Simulation summary

Crystal, Space group, System, Theory, Remark, Result
alpha-Al2O3, -, "(F(O)–Ge(Al)) defect complex, charge +1, spin 1/2, about C1 symmetry, nucleus: O with 3 Al at 1.86 to 1.98 Å and 1 Ge at 2.09 Å, 2.09 Å from the atom with the most spin", DD-PBE0 on HSE06 geometries, this charge is never the stable one, ¹⁷O hyperfine coupling (A_xx + A_yy + A_zz)/3 -58.1 MHz; ¹⁷O anisotropic hfi parameter (A∥ − a)/2 -13.5 MHz; ¹⁷O nuclear quadrupole coupling e²Qq/h 2.66 MHz; net spin within the atom's Voronoi cell 0.079 electrons
monoclinic ZrO2, "P21/c, No. 14", "(Cl(O)–Nb(Zr)) defect complex, charge 0, spin 1, on the O site with 3 Zr at a mean 2.09 Å, about C1 symmetry, nucleus: O with 3 Zr at 2.15 to 2.24 Å and 1 Nb at 2.24 Å, 2.24 Å from the atom with the most spin", HSE06, -, ¹⁷O hyperfine coupling (A_xx + A_yy + A_zz)/3 1.18 MHz; ¹⁷O anisotropic hfi parameter (A∥ − a)/2 1.18 MHz; ¹⁷O nuclear quadrupole coupling e²Qq/h -1.36 MHz; nuclear quadrupole coupling asymmetry η 0.55; net spin within the atom's Voronoi cell 0.046 electrons; l = 1 component of the spin population in the atom's PAW sphere 0.005 electrons
baddeleyite-type HfO2, -, "(Sn(Hf)–N(i)) defect complex, charge +2, spin 1/2, about C1 symmetry, nucleus: O with 4 Hf at 2.08 to 2.25 Å, 2.41 Å from the atom with the most spin", HSE06, -, ¹⁷O hyperfine coupling (A_xx + A_yy + A_zz)/3 -11.8 MHz; ¹⁷O anisotropic hfi parameter (A∥ − a)/2 -3.38 MHz; ¹⁷O nuclear quadrupole coupling e²Qq/h -1.16 MHz; nuclear quadrupole coupling asymmetry η 0.55; net spin within the atom's Voronoi cell 0.018 electrons; integrated s spin density inside the atomic PAW sphere 0.001 electrons
HfZrO4, Pc, "C on O's site next to Mg on Hf's site, polar orthorhombic phase, Hf and Zr in alternate (001) planes, charge -1, spin 1/2, on the O site with 2 Hf and 1 Zr at a mean 2.11 Å, about C1 symmetry, nucleus: O with 1 C at 1.40 Å, 1 Mg at 2.01 Å and 1 Zr at 2.14 Å, 1.4 Å from the atom with the most spin", HSE06, -, ¹⁷O hyperfine coupling (A_xx + A_yy + A_zz)/3 -15.3 MHz; ¹⁷O anisotropic hfi parameter (A∥ − a)/2 -20.5 MHz; ¹⁷O nuclear quadrupole coupling e²Qq/h -7.56 MHz; nuclear quadrupole coupling asymmetry η 0.64; net spin within the atom's Voronoi cell 0.118 electrons; integrated s spin density inside the atomic PAW sphere 0.002 electrons
monoclinic Ga2O3, -, "vanadium-on-Ga substitution, charge +1, spin 1/2, on the Ga site with 6 O at a mean 2.00 Å, about Cs symmetry, nucleus: O with 2 Ga at 1.87 to 2.01 Å and 1 V at 1.88 Å, 1.88 Å from the atom with the most spin, mean of 2 alike", PBEsol on HSE06 geometries, -, ¹⁷O hyperfine coupling (A_xx + A_yy + A_zz)/3 5.48 MHz; ¹⁷O anisotropic hfi parameter (A∥ − a)/2 -4.85 MHz; ¹⁷O nuclear quadrupole coupling e²Qq/h 2.62 MHz; net spin within the atom's Voronoi cell 0.007 electrons
MgO, Fm-3m, "Ga on Mg's site, charge 0, spin 1/2, about Oh symmetry, nucleus: O with 6 Mg at 2.10 to 2.11 Å, 3.64 Å from the atom with the most spin, mean of 8 alike", r²SCAN on HSE06 geometries, this charge is never the stable one; in a test radical the isotropic part was over 25% off the all-electron value, ¹⁷O hyperfine coupling (A_xx + A_yy + A_zz)/3 -5.26 MHz; ¹⁷O anisotropic hfi parameter (A∥ − a)/2 -0.18 MHz